DFT results

## stack of amorphous Al2O3 between Mo(110) electrodes with 6.2 extra O atoms/nm², interface 2
GGA-PBEsol results
remark: one small model of the interface; the same calculation in HSE06 failed its lab check
electron Schottky barrier height at the metal/oxide interface: 0.95 eV

## bare Si(100) slab with p(2×2) dimer buckling, C atom (in C3H10NSi; bonded to 3 H and Si; one of 3 alike) of reacted SiMe3(NHSiMe3) (split into C3H9Si (on Si) and C3H10NSi (on Si)), coverage 0.85 per nm²
HSE06 ΔSCF on r²SCAN+rVV10 geometries results
remark: its lab check passed, but had no case like this; other products may be lower
C 1s XPS binding energy referred to the vacuum level of the surface before adsorption and calibrated to a single measured peak: 288.88 eV

## loss of one I atom from adsorbed WOI4 to the surface, forming WOI3* and I*, on Si-terminated WSi2(112) in the tetragonal phase
rev-vdW-DF2 results
remark: the surface itself rearranges
W–I distance in the transition state, breaking bond: 3.32 angstrom
imaginary frequency of the transition state (magnitude, rigid slab): 56 cm⁻¹
net charge on the adsorbate at the saddle point (Bader partitioning): -1.56 e
zero-point energy correction to the forward activation energy: -0.01 eV

## amorphous phase of In-Ga-Zn-O with 5:1:3 cation stoichiometry, 40 In atoms, defect-free, quenched sample 3
r²SCAN results
remark: such values missed their lab check, which had only other elements; a learned potential made the glass
overall mean magnitude of the ¹¹⁵In NMR quadrupolar coupling C_Q: 199 MHz
average absolute nuclear quadrupole coupling constant (C_Q) of ¹¹⁵In for the 21 sites with 5-fold oxygen coordination: 201 MHz
average absolute nuclear quadrupole coupling constant (C_Q) of ¹¹⁵In for the 18 sites with 6-fold oxygen coordination: 192 MHz